Simulation summary

formula & space group & system & theory & density of electronic states g(E) within roughly 0.2 eV on either side of the Fermi level [states/eV per atom] \\
\hline
Sc2AgGa & P4/mmm & (110) surface, 7.0 Å film & HSE06 hybrid DFT & 0.758 \\